{"formula": "substitutional Cl at the Rh site 2.3 Å below the Al/Rh-terminated RhAl(110) surface", "xc": "rev-vdW-DF2", "remark": "metastable, as the impurity lies over 1 eV lower away from the site", "Δz of Cl from the topmost clean-surface atoms (positive outward) [Å]": -1.49, "Cl off-centering distance [Å]": 0.76, "nearest-neighbor Cl–Al distance [Å]": 2.55, "nearest-neighbor Cl–Rh distance [Å]": 2.55, "AIM atomic charge q_Cl [e]": -0.90, "maximum relaxation distance of any host atom [Å]": 0.48}
{"formula": "am-InGaZnO4", "case": "O atom (bonded to 2 Ga and 2 Zn; 2.44 Å from the defect) at interstitial H (charge +1; as a hydroxyl; nearest metals Zn at 2.3 Å, Zn at 2.3 Å, Zn at 2.5 Å, In at 2.6 Å and Ga at 2.9 Å)", "xc": "DFT-r2SCAN", "remark": "such values missed their lab check; a learned potential made the glass", "¹⁷O C_Q [MHz]": 4.25, "electric-field-gradient (EFG) asymmetry η": 0.37}
{"formula": "La,W co-doped antipolar orthorhombic Pbca HfO2 with 12.5% La and 6.25% W on the cation sites", "case": "zero pressure, one Hf26La4W2O64 SQS", "xc": "DFT (LDA)", "remark": "not checked against measurements", "energy relative to the polar orthorhombic Pca2_1 phase [meV per formula unit]": -3.8}
{"formula": "a-In–Ga–Zn–O with cation ratio In:Ga:Zn = 1:1:4", "case": "O atom (neighbours Zn at 1.90 Å (which has 3 O), Zn at 2.00 Å (4 O), Zn at 2.03 Å (5 O), Zn at 2.06 Å (4 O); 2.94 Å from the defect) at an O vacancy (charge +1; the missing O was bonded to 4 Zn; nearest metals Zn at 1.8 Å, Zn at 1.9 Å, Zn at 2.0 Å, Zn at 2.3 Å and Ga at 3.5 Å)", "xc": "DFT-r2SCAN", "remark": "a learned potential made the glass; this form is never the stable one in HSE06", "s-like net spin within the atom's PAW radius [electrons]": 0.002, "p-electron spin moment of the atom within its PAW sphere [electrons]": 0.056}
{"formula": "amorphous Al2O3 with 7.2 OH/nm²", "case": "reaction HfI4 → HfI3* + I*, 1.11 nm² surface unit cell", "xc": "ωB97M-V//r²SCAN+rVV10", "remark": "r2SCAN+rVV10 missed its lab check on barriers; includes a surface proton's move; one patch of a glass that a learned potential made; other bonds change too; the slab has a lower form", "activation barrier from the adsorbed state [eV]": 0.26}
{"formula": "slab of Mo(110) with preadsorbed O (0.50 ML, 2×1 pattern, threefold hollow positions) and 10.7 F atoms subsequently adsorbed per nm²", "case": "surface unit cell of 1.12 nm²", "xc": "r²SCAN+rVV10", "remark": "a rebuilt layer, which a real surface needn't reach; this method missed its lab check on level shifts", "Φ [eV]": 6.14, "work function change relative to the unmodified surface [eV]": 0.97}
{"formula": "freestanding (010)-oriented monoclinic HfO2 (P21/c) thin film with a thickness of 6 cation layers", "case": "equilibrium in-plane lattice, per-area values based on the as-cut area, adsorbate-free", "xc": "r²SCAN+rVV10", "remark": "not checked against measurements", "surface energy (mean of both faces) [J m-2]": 1.7, "total energy relative to the bulk m-phase (P21/c) [meV per cation]": 477.7, "abs(E_vac(top face) − E_vac(bottom face)) [eV]": 0.00}
{"formula": "BuNH2 adsorbed on bare Cu2O(111)", "case": "non-dissociative adsorption, θ = 0.81 nm⁻²", "xc": "HSE06-D3//r²SCAN+rVV10", "Ead (negative values indicate attraction to the surface) [eV]": -2.19}
{"formula": "bare silicon (001) wafer surface, 2×1 reconstructed", "case": "reaction PH3(g) → PH2* + H* (dissociative adsorption; PH2 goes to the Si atom and H to the Ga atom) at the two atoms of one dimer (bare Si and bare Ga), surface cell area 2.36 nm²", "xc": "HSE06-D3(BJ)//r²SCAN+rVV10", "remark": "not checked against measurements", "ΔE_rxn from the separated reactants to the product [eV]": -1.48}
{"formula": "nitrogen incorporated in place of oxygen in an amorphous In-Zn-O network (In-to-Zn ratio of 2 to 1)", "case": "substituting for O that had In neighbors at 2.09, 2.22 and 2.25 Å and one Zn at 2.47 Å, Fermi energy at the conduction band edge, with respect to ½N2 and ½O2", "xc": "DFT-r2SCAN", "remark": "a learned potential made the glass; not checked against measurements, and a related check on crystals missed; one site in one model; includes a lasting rearrangement of the glass", "charged-state formation energy (q = -1) [eV]": 4.05}
{"formula": "gaseous FeCp(SiH3)(CO)", "case": "name: carbonyl(cyclopentadienyl)(silyl)iron", "xc": "binary-encounter-Bethe (BEB) theory on Hartree-Fock orbitals with an ωB97M-V threshold", "remark": "not checked against measurements; Hartree-Fock's electronic state may differ from DFT's", "total cross section for ionization by electron impact at 50 eV [Å²]": 18.3, "total cross section for ionization by electron impact at 70 eV [Å²]": 19.6, "total cross section for ionization by electron impact at 100 eV [Å²]": 19.4, "total cross section for ionization by electron impact at 200 eV [Å²]": 16.0, "total cross section for ionization by electron impact at 500 eV [Å²]": 9.70, "total cross section for ionization by electron impact at 1000 eV [Å²]": 5.98}
{"formula": "Sr-doped, O-deficient tetragonal Hf0.5Zr0.5O2 (P42/nmc) with Sr on 3.12% of cation sites and compensating vacancies on 1.56% of O sites", "case": "zero pressure, one Zr16Hf15SrO63 SQS", "xc": "DFT-HSE06", "remark": "the same calculation in r2SCAN+rVV10 missed its lab check; the tetragonal cell is distorted, and is tetragonal only on average; functionals disagree widely", "mean static relative permittivity at constant strain": 31.5, "smallest principal component of the clamped static dielectric tensor": 21.3, "second-largest principal static permittivity at constant strain": 34.9, "largest principal static εr at constant strain": 38.4}
{"formula": "zinc blende Al0.67Sc0.33N with La on 16.7% of the cation sites", "case": "stress-free, one quasi-random Al24Sc16La8N48 cell", "xc": "r²SCAN+rVV10", "effective coordination number of Al": 3.9, "mean bond length at Al sites [Å]": 1.930, "effective coordination number of Sc": 3.9, "mean bond length at Sc sites [Å]": 2.088, "effective coordination number of La": 3.9, "mean bond length at La sites [Å]": 2.366}
{"formula": "amorphous SiO2 after drying, with 1.4 free OH/nm² and exposed, strained Si centers", "case": "N atom (bonded to H and 2 C) of intact adsorbed imidazole, adsorbate coverage of 0.69 per nm²", "xc": "PBEsol ΔSCF on r²SCAN+rVV10 geometries", "remark": "not checked against measurements; one small patch, and a learned potential made the glass; the surface is metastable, as it has a lower form", "core-level N 1s binding-energy shift (relative to N bonded to H and 2 C in gaseous imidazole) [eV]": 1.71}
{"formula": "amorphous In-Ga-Zn oxide (In:Ga:Zn = 5:1:3)", "case": "O atom (bonded to 3 In and 1 Zn; 3.24 Å from the defect) at an O vacancy holding two H (charge 0; as two H on metals; the missing O was bonded to 3 In and 1 Zn; nearest metals In at 2.0 Å, In at 2.5 Å, Zn at 2.5 Å, In at 2.7 Å and In at 2.8 Å)", "xc": "DFT-r2SCAN", "remark": "such values missed their lab check; a learned potential made the glass; includes a lasting rearrangement of the glass", "¹⁷O C_Q [MHz]": 1.36, "electric-field-gradient (EFG) asymmetry η": 0.72}
{"formula": "the gas-phase reaction Si(CH3)2(N(CH3)2)2 + HOSiH2OSiH2OH → Si(CH3)2(N(CH3)2)(OSiH2OSiH2OH) + HN(CH3)2", "case": "second reactant: a molecular model of a pair of neighbouring silanols; surface modeled: silica", "xc": "ωB97X-D3(BJ)", "ΔrS(298 K, 1 bar) [J/(mol K)]": -30.6, "ΣZPE(products) − ΣZPE(reactants) [kJ/mol]": 7.0}
{"formula": "MoO2Cl2* + Si* → MoO2Cl* + SiCl* on Si-terminated Mo5Si3(110)", "xc": "rev-vdW-DF2", "r(Mo···Cl) of the scissile bond in the transition structure [Å]": 4.17, "Cl-Si separation at the saddle point for the nascent bond [Å]": 2.16, "TS imaginary mode frequency with a frozen slab (absolute value) [cm^-1]": 50, "q_Bader(ads) at the TS [e]": -1.77, "zero-point energy contribution to the forward activation barrier [eV]": -0.03}
{"formula": "MeNH2 adsorbed on bare Rh(111)", "case": "coverage 1.01 per nm², intact", "xc": "r²SCAN+rVV10", "Q_Bader(adsorbate), net [e]": 0.18, "work function change upon adsorption [eV]": -1.05}
{"formula": "α-gallium mononitride", "case": "Ir_Ga center, charge state +2, free-carrier scattering neglected, directionally averaged", "xc": "HSE06 (partly with r²SCAN force constants) + T-matrix and Boltzmann transport", "remark": "the same calculation in r2SCAN missed its lab check on dopants that give free carriers; the defect's scattering is probably a little low; from a small supercell, whose images affect the defect strongly", "lattice heat conductivity for 1 × 10¹⁷ defects per cubic centimetre at 300 K [W/(m K)]": 237, "κL at 300 K with 1 × 10¹⁸ defects/cm³ [W/(m K)]": 227, "300 K lattice thermal conductivity at a defect density of 1E19 cm-3 [W/(m K)]": 179, "lattice heat conductivity for 1 × 10²⁰ defects per cubic centimetre at 300 K [W/(m K)]": 87.1, "phonon thermal conductivity at 300 K and a defect density of 1 × 10²¹ cm⁻³ [W/(m K)]": 29.9}
{"formula": "reaction Ru(PhEt)(chd)* → Ru(cyclo[C(CHCH3)CHCHCHCHCH])(chd)* + H* on Ru(0001) precovered with 5.0 O per nm²", "case": "1.59 nm² cell, PhEt: ethylbenzene, chd: 1,3-cyclohexadiene", "xc": "harmonic transition-state theory on RPBE//rev-vdW-DF2", "remark": "may be too fast, as any rise to the separated fragments isn't counted; the reactant is unbound in this method, so this means little", "log10(kf/s⁻¹) at 200 °C": 7.4, "log10(kf/s⁻¹) at 300 °C": 8.3, "log10(kf/s⁻¹) at 400 °C": 9.0}
{"formula": "ligand substitution reaction [Cr(NH3)(H2O)5]³⁺ + NH3 → [Cr(NH3)2(H2O)4]³⁺ + H2O in water", "xc": "ωB97M-V/SMD//B3LYP-D4 with 12 explicit outer waters", "remark": "this method missed its lab check; the method's mean absolute error on like measurements is 1.8 log units", "log10 of the association constant at 25 °C": 4.1, "standard Gibbs energy of reaction (ΔrG°) at 25 °C [kJ/mol]": -23.5}
{"formula": "reactant complex of the gas-phase oxidative addition Ru(cymene) + H2O → RuH(cymene)(OH)", "case": "triplet; cymene: p-cymene", "xc": "PBE0-D3(BJ)//ωB97X-D3(BJ) (ωB97X-V for some structures)", "remark": "not checked against measurements", "ΔH(298 K) relative to separated reactants [kJ/mol]": -47.4}
{"formula": "tetragonal Hg2Mg", "sg": "I4/mmm, No. 139", "case": "after r2SCAN structural relaxation", "xc": "PBEsol + Boltzmann transport with a constant mean free path", "remark": "not checked against measurements", "transverse Lorentz-force magnetoresistance Δρ/ρ (mean over three axes, B × MFP = 100 T nm) [%]": 1.9, "transverse Lorentz-force magnetoresistance Δρ/ρ (mean over three axes, B × MFP = 1000 T nm) [%]": 44, "ordinary (orbital) longitudinal magnetoresistance averaged over three axes at a field–mean-free-path product of 100 T nm [%]": 1.1, "ordinary (orbital) longitudinal magnetoresistance averaged over three axes at a field–mean-free-path product of 1000 T nm [%]": 19}
{"formula": "CH3C(CH)NCHCHNC(CH2)CH3 on Al/Ni-terminated NiAl(110)", "xc": "rev-vdW-DF2", "remark": "this method missed its lab check", "E_form (ref. CH4(g), NH3(g), H2(g)) [eV]": 8.55}